Calculated properties

| compound | case | theory | remark | ΔG‡ at 25 °C (maximum rise in G from the reactants or any prior minimum) [kJ mol⁻¹] | log10 k (Eyring, per bond, k in s⁻¹, 25 °C, 1 M etchant) |
|---|---|---|---|---|---|
| Si–O bond cleavage in Si(OH)3-OTi(OH)3 (titanium silicate cluster model) by H3PO4 in aqueous solution | 1 M etchant, 3 more waters treated explicitly, associative channel | ωB97M-V/SMD//B3LYP-D4 | this method missed its lab check; a lower path may exist; the metal has fewer neighbors than in many solids, so may react far more easily than its film; the metal may hold too few waters; forms with a further bridge, which can be much lower, were left out | 74.3 | -0.2 |
| wet-etch step in which HF in water breaks the Si-O bond of the SiO2 cluster model Si(OSiH3)2Cl-OSiH3 | 1 M etchant, 3 more waters treated explicitly, associative channel | PBE0-D3(BJ)/SMD//B3LYP-D4 | this method missed its lab check | 59.7 | 2.3 |